## L12 MnPd3 (Pm-3m)
r2SCAN results
shear modulus G: 56 GPa
elastic modulus: 150 GPa

## NdAg3Te3 (R-3)
r2SCAN results
shear modulus G: 14 GPa
elastic modulus: 37 GPa

## Sb2OSeS (C2/m)
r2SCAN+rVV10 results
shear modulus G: 20 GPa
elastic modulus: 50 GPa

## ZrMnSi (Pnma)
r2SCAN+rVV10 results
shear modulus G: 101 GPa
elastic modulus: 242 GPa

## SrMg2As2 (P-3m1)
r2SCAN+rVV10 results
shear modulus G: 41 GPa
elastic modulus: 97 GPa

## Sr3CdO4 (R-3c)
r2SCAN results
shear modulus G: 36 GPa
elastic modulus: 95 GPa

## Hf5TiC6 (C2/m)
r2SCAN results
shear modulus G: 191 GPa
elastic modulus: 455 GPa

## TcNi6Ga (P4/mmm)
r2SCAN results
shear modulus G: 97 GPa
elastic modulus: 255 GPa

## AlSiP (R3m)
r2SCAN results
shear modulus G: 55 GPa
elastic modulus: 138 GPa

## RaSc(BO3)F2 (P-62c)
r2SCAN results
shear modulus G: 31 GPa
elastic modulus: 81 GPa

## Ca3Al2Si3O12 garnet
r2SCAN results
shear modulus G: 109 GPa
elastic modulus: 269 GPa
observed: shear modulus 108.9 GPa (grossular, garnet, single crystal, 298 K, 99 mol% grossular)

## Ac5Rh2O12 (C2/m)
r2SCAN results
shear modulus G: 51 GPa
elastic modulus: 135 GPa

## Gd2MgO4 (Pnma)
r2SCAN results
shear modulus G: 57 GPa
elastic modulus: 139 GPa

## Si2ON2 (Cmc21)
r2SCAN+rVV10 results
shear modulus G: 101 GPa
elastic modulus: 239 GPa
observed: shear modulus 100 GPa (ceramic, 99.6% dense), Young's modulus 230 GPa (ceramic, extrapolated to zero porosity, MgO additive, ultrasonic phase comparison)

## Dy3Co2Ga9 (Immm)
r2SCAN results
shear modulus G: 70 GPa
elastic modulus: 171 GPa

## K2MgGeTe4 (I-42m)
r2SCAN+rVV10 results
shear modulus G: 13 GPa
elastic modulus: 33 GPa

## Ag4TeSe2 (C2/m)
r2SCAN results
shear modulus G: 12 GPa
elastic modulus: 32 GPa

## Ti5Ga2C3 (R-3m)
r2SCAN results
shear modulus G: 129 GPa
elastic modulus: 306 GPa

## Y2PdGe (Amm2)
r2SCAN results
shear modulus G: 40 GPa
elastic modulus: 103 GPa

## Hf2CoAl8 (P4/mmm)
r2SCAN results
shear modulus G: 81 GPa
elastic modulus: 199 GPa

## Hf3Pd4 (R-3)
r2SCAN results
shear modulus G: 34 GPa
elastic modulus: 96 GPa

## Sc3AlN2 (Cmcm)
r2SCAN results
shear modulus G: 106 GPa
elastic modulus: 253 GPa

## Mn3Fe4V6O24 (P-1)
r2SCAN+U+rVV10 results
shear modulus G: 44 GPa
elastic modulus: 115 GPa

## Li7V5O12 (C2/m)
r2SCAN+U results
shear modulus G: 80 GPa
elastic modulus: 197 GPa

## Hg2ZnTe3 (Imm2)
r2SCAN+rVV10 results
shear modulus G: 16 GPa
elastic modulus: 44 GPa

## Cd2Ge2As3P (C2)
r2SCAN results
shear modulus G: 33 GPa
elastic modulus: 84 GPa

## Pr2Co15Al2 (R-3m)
r2SCAN results
shear modulus G: 51 GPa
elastic modulus: 138 GPa

## Zr3InN (Pm-3m)
PBEsol results
shear modulus G: 10 GPa
elastic modulus: 29 GPa

## Cu2InAlSe2S2 (P1)
r2SCAN results
shear modulus G: 29 GPa
elastic modulus: 77 GPa

## Pd5SnSe2 (I4/mmm)
r2SCAN+rVV10 results
shear modulus G: 36 GPa
elastic modulus: 90 GPa

## orthorhombic magnesium tin nitride
r2SCAN+rVV10 results
shear modulus G: 66 GPa
elastic modulus: 170 GPa

## GdRuSn (P4/nmm)
r2SCAN results
shear modulus G: 39 GPa
elastic modulus: 101 GPa